First-principles data

Formula	Symmetry	Theory	Remark	Result	experimental value
SrLu2F8	No. 12	r²SCAN	-	energy at which optical absorption first reaches 10 per micrometre 8.521 eV; spectral reflectance at 589 nm 5.020 %; index of refraction n for 589 nm light 1.577; imaginary refractive index (589 nm) 0.000; index of refraction n for 193 nm light 1.712; imaginary refractive index (193 nm) 0.000	-
CsHg2TlTe4	No. 23	GGA-PBEsol	-	energy at which optical absorption first reaches 10 per micrometre 1.456 eV; spectral reflectance at 589 nm 37.91 %; index of refraction n for 589 nm light 3.775; index of refraction n for 193 nm light 1.298; imaginary refractive index (193 nm) 1.686	-
K2Al2Se3S	No. 1	MN12-SX	-	energy at which optical absorption first reaches 10 per micrometre 4.450 eV; spectral reflectance at 589 nm 12.70 %; index of refraction n for 589 nm light 2.107; imaginary refractive index (589 nm) 0.000; index of refraction n for 193 nm light 2.615; imaginary refractive index (193 nm) 1.405	-
KAlSe2	No. 15	MVS	-	energy at which optical absorption first reaches 10 per micrometre 4.909 eV; spectral reflectance at 589 nm 11.00 %; index of refraction n for 589 nm light 1.992; imaginary refractive index (589 nm) 0.000; index of refraction n for 193 nm light 2.572; imaginary refractive index (193 nm) 1.126	-
HfZr3O8	Pm	GGA-PBEsol	-	energy at which optical absorption first reaches 10 per micrometre 4.670 eV; spectral reflectance at 589 nm 19.54 %; index of refraction n for 589 nm light 2.584; imaginary refractive index (589 nm) 0.000; index of refraction n for 193 nm light 3.333; imaginary refractive index (193 nm) 1.364	-
Li3BiO4	No. 69	GGA-PBEsol	doubtful: it relaxed to a cell whose proportions differ from the given one's by over 8%	energy at which optical absorption first reaches 10 per micrometre 2.250 eV; spectral reflectance at 589 nm 20.26 %; index of refraction n for 589 nm light 2.537; imaginary refractive index (589 nm) 0.465; index of refraction n for 193 nm light 2.140; imaginary refractive index (193 nm) 0.994	-
wurtzite BeO	-	HSE	-	energy at which optical absorption first reaches 10 per micrometre 9.719 eV; spectral reflectance at 589 nm 6.020 %; index of refraction n for 589 nm light 1.650; imaginary refractive index (589 nm) 0.000; index of refraction n for 193 nm light 1.748; imaginary refractive index (193 nm) 0.000	refractive index = 1.719 (hexagonal, 293 K)
SnGe6Si	No. 82	HSE	-	energy at which optical absorption first reaches 10 per micrometre 1.911 eV; spectral reflectance at 589 nm 43.62 %; index of refraction n for 589 nm light 4.698; imaginary refractive index (589 nm) 0.930; index of refraction n for 193 nm light 1.080; imaginary refractive index (193 nm) 2.824	-
In2S3	No. 9	GGA-PBEsol	-	energy at which optical absorption first reaches 10 per micrometre 2.725 eV; spectral reflectance at 589 nm 24.79 %; index of refraction n for 589 nm light 2.974; imaginary refractive index (589 nm) 0.159; index of refraction n for 193 nm light 1.965; imaginary refractive index (193 nm) 1.976	In2S3 (γ, P-3m1): refractive index = 2.84 (300 K, Sb-doped)
OsIn3	No. 136	rSCAN	-	energy at which optical absorption first reaches 10 per micrometre 1.158 eV; spectral reflectance at 589 nm 45.05 %; index of refraction n for 589 nm light 4.642; imaginary refractive index (589 nm) 1.399; index of refraction n for 193 nm light 1.002; imaginary refractive index (193 nm) 2.562	-
FeAl3	No. 136	r²SCAN	-	energy at which optical absorption first reaches 10 per micrometre 1.060 eV; spectral reflectance at 589 nm 47.62 %; index of refraction n for 589 nm light 4.841; imaginary refractive index (589 nm) 1.690; index of refraction n for 193 nm light 1.075; imaginary refractive index (193 nm) 2.665	-
AlGa3TeSeS2	No. 8	r²SCAN+D3(BJ)	-	energy at which optical absorption first reaches 10 per micrometre 2.939 eV; spectral reflectance at 589 nm 24.84 %; index of refraction n for 589 nm light 2.986; imaginary refractive index (589 nm) 0.054; index of refraction n for 193 nm light 2.111; imaginary refractive index (193 nm) 2.479	-
Sr3Ta2O8	R-3m	mBEEF	-	energy at which optical absorption first reaches 10 per micrometre 6.148 eV; spectral reflectance at 589 nm 9.559 %; index of refraction n for 589 nm light 1.895; imaginary refractive index (589 nm) 0.000; index of refraction n for 193 nm light 2.964; imaginary refractive index (193 nm) 0.603	-
Ca8BiSbTe4Br2	No. 21	GGA-PBEsol	-	energy at which optical absorption first reaches 10 per micrometre 1.911 eV; spectral reflectance at 589 nm 32.16 %; index of refraction n for 589 nm light 3.435; imaginary refractive index (589 nm) 0.764; index of refraction n for 193 nm light 1.402; imaginary refractive index (193 nm) 1.835	-
SrYLuF8	No. 5	HSE	-	energy at which optical absorption first reaches 10 per micrometre 10.55 eV; spectral reflectance at 589 nm 4.011 %; index of refraction n for 589 nm light 1.501; imaginary refractive index (589 nm) 0.000; index of refraction n for 193 nm light 1.578; imaginary refractive index (193 nm) 0.000	-
ZnSe	No. 136	r²SCAN	-	energy at which optical absorption first reaches 10 per micrometre 3.507 eV; index of refraction n for 193 nm light 2.418; imaginary refractive index (193 nm) 1.618	ZnSe (F-43m): refractive index = 2.4 (infrared)